At the DD-RSH-CAM level, LiNbO3-type MgO3Ti shows a calculated VBM–CBM gap of 6.5 eV. In experiments on MgO3Ti (R-3), the band gap is 3.7 eV (298 K).